DFT results

We ran ωB97X-D3(BJ) on the gas-phase reaction MoH2Cp2 + cyclo[OSiH2OSiH2OSiH2OSiH2] → MoH(OSiH2OSiH2OSiH2OSiH3)Cp2 (second reactant: a molecular model of a siloxane ring of four Si; surface modeled: silica) and found that its Mo–H bond distance (reacting bond, first reactant) is 1.67 Å, its Mayer bond order of the reacting Mo-H bond in the first reactant is 0.84, its Hirshfeld charge of Mo in the first reactant is 0.35 e, its second reactant's reacting Si–O bond length is 1.63 Å, its BO_Mayer(Si–O) of the reacting bond in reactant 2 is 1.12 and its q_Hirshfeld(Si) at the reaction site in reactant 2 is 0.5 e.
When gaseous GaF3(NHMe2) (name: (dimethylamine)trifluorogallium) is calculated with r2SCAN-D4//ωB97X-D3(BJ) (remark: not checked against measurements), the VIE is 11.20 eV, the adiabatic ionization energy (cation is a weakly bound complex of fragments) is 9.36 eV, the adiabatic electron affinity (anion is a weakly bound complex of fragments) is 0.47 eV and the vertical photodetachment energy of the anion (loosely associated fragments) is 3.47 eV.
When a vacant Si site near the boundary between SiO2 and a Si(111) substrate (site bonded to 1 O + 3 Si, 0.9 Å into Si from interface 1) is calculated with DFT (r2SCAN) (remark: one site in one model; shallow levels aren't counted; probably a metastable form), the equilibrium defect charge for the Fermi level at EC of Si is -1 e.
We ran DFT (r2SCAN) on an O atom (bonded to 2 In and 2 Zn; 2.52 Å from the defect) at an O vacancy holding one H (charge +1; as H on metal; the missing O was bonded to 2 In, 1 Ga and 1 Zn; nearest metals Ga at 1.8 Å, Zn at 2.2 Å, In at 2.6 Å, In at 2.8 Å and Ga at 3.3 Å) in amorphous phase of InGaZnO4 (270 K/ps quench) (remark: such values missed their lab check; a learned potential made the glass) and found that its ¹⁷O quadrupole coupling constant (C_Q) is 5.26 MHz and its asymmetry parameter η of the electric field gradient tensor is 0.74.
When the reaction Ni(CH2CHCH2)(Cp)* → Ni(Cp)* + CH2CHCH2* on Ni(111) is calculated with optB88-vdW//rev-vdW-DF2 (remark: the same calculation in rev-vdW-DF2 missed its lab check; the path may rise further; only an estimate, as no saddle converged), the transition-state energy relative to the adsorbed reactant is 0.64 eV and the transition-state energy relative to the gas-phase reactant is -0.39 eV.
We ran rev-vdW-DF2//r2SCAN+rVV10 on the reaction O-H* + Ru(EtCp)2 → O-Ru(EtCp)* + EtCpH (Ru(EtCp)2 = bis(ethylcyclopentadienyl)ruthenium) on OH-terminated amorphous HfO2 (6.7 OH nm⁻²) (1.19 nm² surface unit cell) (remark: not checked against measurements; one patch of a glass that a learned potential made) and found that its E(adsorbed products) − E(separated reactants) is 0.07 eV, its reaction energy from the separated reactants to the separated products is 1.40 eV, its energy of the separated products relative to the separated reactants, with surface annealing is 1.32 eV and its desorption energy of the gaseous by-product is 1.33 eV.
We ran ωB97X-D3(BJ) on the post-reactive complex for ZrF4 + Al(CH3)3 → Zr(CH3)F3 + Al(CH3)2F (ligand exchange, gas phase) (calculated as a singlet) and found that its entropy change from the isolated reactants at 298 K and 1 bar is -149.7 J/(mol K), its length of the extra fluorine-aluminum bond connecting the two reaction partners is 1.83 Å, its Mayer bond order of the additional F–Al bond between the two reactants is 0.57 and its sum of Hirshfeld charges on the atoms of the first reactant is -0.05 e.
We ran one-shot HSE06 on r2SCAN+rVV10 orbitals and geometries on a free-standing (111) film of 4 cation layers cut from polar orthorhombic (Pca21) Hf0.5Zr0.5O2 (polar axis c, Hf and Zr in alternate planes, with 1 × (OH⁻ added on the positive face and H⁺ added on the negative face) per 45 Å² cell) (remark: not checked against measurements; sensitive to the arrangement of H; the k-mesh can miss a band edge) and found that its electron affinity from the bulk CBM at the positive polar surface is 1.94 eV and its bulk-referenced electron affinity (negative polarization face) is 1.47 eV.